{"compound": "Al(CH3)3 adsorbed on the Ru(10-15) surface with 1.8 preadsorbed acetylacetonate ligands per nm²", "system": "1.69 nm² cell, acac: acetylacetonate", "method": "rev-vdW-DF2", "remark": "this method missed its lab check on clean surfaces; an adsorbed state may be short-lived; it may split as it lands; the clean surface's cell may differ in width", "change in adsorption energy from the clean surface (positive if weaker) [eV]": -0.01}
{"compound": "InGaZnO4 (amorphous, OH coverage 6.9 nm⁻²)", "system": "reaction O-SiH(NMe2)2* + H2O → O-SiH(NMe2)(OH)* + HNMe2 (co-reactant's ligand exchange; following O-H* + SiH(NMe2)3 → O-SiH(NMe2)2* + HNMe2; the grafted Si is bonded to one O of the surface), lateral cell size 1.16 nm²", "method": "r²SCAN+rVV10", "remark": "not checked against measurements; one patch of a glass that a learned potential made", "adsorption energy before reaction (negative if bound) [eV]": -0.80, "reaction energy (from the separated reactants to the separated products) [eV]": -0.38, "reaction energy (from the separated reactants to the separated products, at the best site found) [eV]": -0.43, "reaction energy (from the separated reactants to the adsorbed products, before desorption) [eV]": -1.50, "desorption energy of the gaseous product [eV]": 1.12}
{"compound": "β-Si3N4(0001) with 6.0 NH2 and 6.0 NH per nm²", "system": "band of the C-N stretch of N bonded to C and Mo (mixed with the rock of CH3 bonded to C; skeletal bend at C bonded to three C and N; the lower in wavenumber of 2 such; one mode per cell) at the reacting site after the step N-H* + Mo(NtBu)2(NMe2)2 → N-Mo(NtBu)2(NMe2)* + HNMe2, 1.5 nm² cell", "method": "r²SCAN+rVV10", "remark": "such values missed their lab check in r2SCAN+rVV10; the product may have lower forms", "harmonic wavenumber [cm-1]": 1208}
{"compound": "amorphous In-Ga-Zn oxide (In:Ga:Zn = 3:1:1)", "system": "O atom (bonded to 2 In, 1 Ga and 1 Zn; 2.32 Å from the defect) at interstitial H (charge +1; as a hydroxyl; nearest metals In at 2.6 Å, In at 2.6 Å, In at 2.6 Å, Ga at 2.7 Å and In at 2.8 Å)", "method": "r2SCAN meta-GGA", "remark": "such values missed their lab check; a learned potential made the glass; includes a lasting rearrangement of the glass", "quadrupole coupling C_Q of ¹⁷O [MHz]": -3.06, "field-gradient asymmetry η": 0.68}
{"compound": "protolysis RuOF4 + (CH3)2NNH2 → RuO(CH3N(CH3)NH)F3 + HF (gas phase)", "method": "PBE0-D3(BJ)//ωB97X-D3(BJ)", "remark": "the same calculation in ωB97M-V missed its lab check on activation energies", "activation enthalpy at 298 K (from separated reactants, singlet path) [kJ/mol]": -91.8}
{"compound": "amorphous In-Ga-Zn oxide (In:Ga:Zn = 10:1:1)", "system": "O atom (bonded to 2 In, 1 Ga and 1 Zn; 3.29 Å from the defect) at an O vacancy holding one H (charge +1; as H on metal; the missing O was bonded to 3 In and 1 Ga; nearest metals Ga at 1.8 Å, In at 2.2 Å, In at 2.5 Å, In at 2.8 Å and In at 3.6 Å)", "method": "HSE06 on r²SCAN geometries", "remark": "such values missed their lab check; a learned potential made the glass; the structure isn't a minimum in HSE06", "quadrupole coupling C_Q of ¹⁷O [MHz]": 2.12}
{"compound": "TaSi2", "space_group": "P6222", "system": "C40-type, [10-10] tensile loading, transverse and shear stresses relaxed", "method": "RPBE", "true tensile stress (at 15% tensile strain) [GPa]": 22.8, "true tensile stress (at 17.5% tensile strain) [GPa]": 22.5, "true tensile stress (at 20% tensile strain) [GPa]": 21.0}
{"compound": "a-InGaZnO (In:Ga:Zn = 1:2:1)", "system": "Zn atom (bonded to 5 O; 3.04 Å from the defect) at an O vacancy holding one H (charge +1; as H on metal; the missing O was bonded to 1 In, 1 Ga and 1 Zn; nearest metals Ga at 1.8 Å, Zn at 2.3 Å, In at 2.6 Å, Ga at 3.2 Å and Zn at 3.3 Å)", "method": "HSE06 on r²SCAN geometries", "remark": "such values missed their lab check; a learned potential made the glass", "quadrupole coupling C_Q of ⁶⁷Zn [MHz]": 21.4}
{"compound": "GaAs", "space_group": "F-43m", "system": "Cd on Ga's site at the As core of the 30° Shockley partial, Burgers vector 1/6⟨112⟩, line along ⟨110⟩, glide plane (111), core structure: glide set, with its core atoms paired along the line, one defect per 16.0 Å of line", "method": "r2SCAN meta-GGA", "distance from Cd to its nearest atom (in the bulk, charge -1) [Å]": 2.58, "Löwdin charge of Cd (in the bulk, charge -1) [e]": 1.29}
{"compound": "CH3CH(CH3)OH* → CH3C(CH3)OH* + H*, Ir(111), 2.5 Me-amd nm⁻² precoverage", "system": "1.61 nm² cell, Me-amd: N,N'-dimethylacetamidinate", "method": "harmonic transition-state theory on optB88-vdW//rev-vdW-DF2", "remark": "the same calculation in rev-vdW-DF2 missed its lab check on clean surfaces' barriers; any barrier to entering the layer is left out; may be too fast, as any rise to the separated fragments isn't counted", "log10 of the reaction probability per collision from the gas (300 °C, if the layer doesn't block it)": -5.0}
{"compound": "single boron atom on the (110) face of rhodium", "method": "DFT (PBEsol)", "remark": "not checked against measurements", "adsorption energy from the free atom (negative if bound) [eV]": -7.487}
{"compound": "amorphous oxide of In and Ga in the atomic ratio 1:2", "system": "Ga atom (bonded to 4 O; 3.09 Å from the defect) at an O vacancy (charge +2; the missing O was bonded to 1 In and 2 Ga; nearest metals Ga at 2.0 Å, Ga at 2.3 Å, In at 2.5 Å, Ga at 2.9 Å and Ga at 3.1 Å)", "method": "r2SCAN meta-GGA", "remark": "such values missed their lab check; a learned potential made the glass", "quadrupole coupling C_Q of ⁷¹Ga [MHz]": -15.5, "field-gradient asymmetry η": 0.50}